According to r2SCAN+U, double perovskite La2MnTiO6 has a magnetization M of 0.00 μB/atom.
According to DFT (r2SCAN), BaSrO2 (#166) has a constant-volume specific heat (Cv, 298 K) of 0.357 J g⁻¹ K⁻¹.